Calculations on a Hg dopant on a Ga site in Ga2Fe5Si (I4/mmm, No. 139) (dopant: Hg, 12.5%) with GGA-PBEsol yield a mean density of states in a window of roughly ±0.4 eV centred on EF of 0.906 states/eV per atom, a spin polarisation near the Fermi level of 16.04 %, a total spin magnetic moment of the cell of 9.225 μ_B and a max. atomic spin moment ms of 2.170 μ_B. With vdW-DF, we obtain for a nanosheet of Y2GeCl2 (R-3m, No. 166) (1L nanosheet) an ionisation energy of 4.24 eV. Calculations on SrPtAl6 (P4/mmm) with v2-sregTM yield a mean density of states in a window of roughly ±0.4 eV centred on EF of 0.294 states/eV per atom. With PET-OMAD-S (machine-learned potential), we obtain for a S dopant on a P site (site 3 of 6) in Ga4In3P6As (Imm2, No. 44) (1/12 substitution) a substitution energy E_sub of -0.18 eV. Calculations on the (10-10) surface of D019 Ti3Sn (P63/mmc) (15.2 Å film) with HSEsol yield a mean density of states in a window of roughly ±0.2 eV centred on EF of 0.809 states/eV per atom. With HSE, we obtain for Hf2BiNaO6 (Imm2, No. 44) a calculated widest band gap in the vicinity of the Fermi level of 4.179 eV and a calculated HOMO-LUMO energy gap ΔEHL of 4.179 eV. With GGA-PBEsol, we obtain for the (101) surface of Y4Sc3 (I4/mmm) (10.2 Å film) a mean density of states in a window of roughly ±0.2 eV centred on EF of 1.814 states/eV per atom. With HSE03, we obtain for the (110) BiSc3Te2 surface (I4/mmm, No. 139) (11.7 Å thin film) a mean density of states in a window of roughly ±0.2 eV centred on EF of 0.555 states/eV per atom. With HSE, we obtain for the (101) rubidium calcium chloride surface (P4/mbm, No. 127) (8.7 Å thin film) an electron affinity (EA) of 1.95 eV. Calculations on GaAg2GeTe4 (I-4, No. 82) with optB86b-vdW yield a mean density of states in a window of roughly ±0.4 eV centred on EF of 0.317 states/eV per atom. Calculations on a P dopant on a Se site in Ag3NO3Se (R3c, No. 161) (1/4 substitution) with rev-vdW-DF2 (remark: doubtful: it includes the strain energy of another functional's geometry) yield a substitution energy E_sub of -5.21 eV. With GGA-PBEsol, we obtain for In3Sc9O2 (P-3m1, No. 164) a mean density of states in a window of roughly ±0.4 eV centred on EF of 0.880 states/eV per atom.